DFT results

compound & system & method & remark & result \\
\hline
hydroxylated m-HfO2(001) surface with 7.6 nm⁻² of bridging OH & reaction O-H* + O-SiH3* → (O)2SiH2* + H2 (later ligand exchange; following O-H* + SiH3(NiPr2) → O-SiH3* + HNiPr2; the grafted Si is bonded to one O of the surface), simulation box cross-sectional area: 1.06 nm2 & r²SCAN+rVV10 & not checked against measurements & reaction energy at the most stable site found, to the separated products -0.68 eV \\
amorphous multicomponent oxide with In, Ga and Zn cations in a mole ratio of 2:1:2 & O atom (bonded to 2 In, 1 Ga and 1 Zn; 3.84 Å from the defect) at an O vacancy (charge 0; the missing O was bonded to 2 In and 1 Zn; nearest metals In at 1.9 Å, Zn at 2.3 Å, Zn at 2.6 Å, In at 2.7 Å and Zn at 3.2 Å) & r²SCAN & such values missed their lab check; a learned potential made the glass; it may ionize in a larger cell & electric quadrupole coupling constant C_Q of the O-17 nucleus -1.61 MHz; η (EFG) 0.12 \\
AlN(0001) with 75% F coverage relative to the top-layer Al sites & surface Al atom (bonded to 3 N and F; 1.8 Å below the adsorbate-free surface's top heavy atom) beside intact adsorbed TiCl4, surface coverage 1.00 nm⁻² & HSE06 ΔSCF on r²SCAN+rVV10 geometries & its lab check passed, but had no case like this; the slab has an unscreened polarization field; the slab's own field lowers the top's lines by roughly 0.55 eV against the substrate's; a bond of the surface opens & Al 2p3/2 binding energy shift relative to the substrate peak 0.91 eV \\
reactant complex (RC) for the ligand-exchange reaction W(CH3)3F3 + Al(CH3)3 → W(CH3)4F2 + Al(CH3)2F in the gas phase & spin multiplicity 1 & PW6B95-D3(BJ)//ωB97X-D3(BJ) & not checked against measurements & H − H(separated reactants) at 298 K -59.5 kJ/mol \\